First-principles data

crystal & case & method & remark & Ga 1s XPS binding energy shift (initial-state approximation) referenced to the mean of all Ga sites in the defect-free film [eV] & change in the atom's initial-state Ga 1s binding energy on introducing the defect [eV] \\
\hline
InGaZnO$_4$ (amorphous, low density, 5.24 g/cm³) & Ga atom (bonded to 4 O; 2.82 Å from the defect) at an O vacancy (charge 0; the missing O was bonded to 1 In, 1 Ga and 1 Zn; nearest metals Zn at 1.7 Å, In at 1.7 Å, Ga at 2.8 Å, In at 3.1 Å and Ga at 3.3 Å) & DFT-r2SCAN & not checked against measurements; a learned potential made the glass; with the core hole its sign may differ & 0.52 & 0.54 \\